Calculated properties

PBEsol predicts that CdBeSe₂ [I-42d] has a volume of 21.7 A^3/atom.

SevenNet-l3i5+D3(BJ) (machine-learned potential) gives Ca2ZnO2ClBr [I4mm] a heat of formation of -2.30 eV/atom.

r2SCAN predicts that In₂AlNAs₂ [I-4m2] (+1% biaxial strain in the (001) plane) has a unit cell dimension a of 4.002 Å, a unit-cell parameter c of 16.46 Å, a density of 5.298 g/cm^3, a mean nearest-neighbor separation of 2.353 Å, a shortest N nearest-neighbour distance of 2.267 Å and a maximum distance from N to its first-shell neighbors of 2.267 Å.

PBEsol gives pyrochlore Lu₂V₂O₇ [Fd-3m] (at 12 GPa) a volume of 10.3 A^3/atom.